DFT results

When a complex of an interstitial Li atom and Lu at the Hf position in m-HfO2 is calculated with HSE06 (remark: some electrons of Lu_Hf–Li_i(-2) may be the host's own; some electrons of Li_i(-1) may be the host's own), the binding energy (positive if they attract) (Fermi level at the conduction band's bottom) is -0.03 eV.